Calculated properties

crystal  space group  system  method  remark  result
orthorhombic Co2Te  Cmcm, No. 63  -  r2SCAN+rVV10  -  exfoliation energy normalised by in-plane area 27.5 meV/Å²; exfoliation energy E_exf 61 meV/atom; density of states D(E_F) of the free-standing layer 0.65 per eV per atom; single-layer work function Φ 4.58 eV; monolayer total magnetic moment 3.14 μB per formula unit
tetragonal Al2TeS2  I41md, No. 109  (100) slab, terminated by Al over S and Al2Te2S2, from the bulk band edges  r2SCAN+rVV10  -  ionization potential 5.3 eV
hexagonal delafossite CuScO2  -  Mg_{Cu} center  r2SCAN with HSE06 band edges  further charges may be stable  (-1/+1) level relative to the valence band maximum 2.55 eV; (-1/+1) level's depth below the conduction band minimum 1.11 eV
baddeleyite-type HfO2  -  S_{O}–H_{i} complex  PBE0  S_O–H_i(+5) may not be converged; a level of S_O–H_i may be missing  binding energy (isolated defects minus complex) for (S_{O}–H_{i})^{•••••} formed from S_{O}^{••••} + H_{i}^{•} -0.52 eV